Computed values

gas-phase reaction B2H6 → 2 BH3 / r²SCAN-D4//PBE0-D3(BJ) (remark: not checked against measurements) / reaction enthalpy for dissociation at 298 K 186.9 kJ mol⁻¹
gas-phase reaction [InH3]2 → 2 InH3 / CCSD(T)//PBE0-D3(BJ) (remark: not checked against measurements) / reaction enthalpy for dissociation at 298 K 97.3 kJ mol⁻¹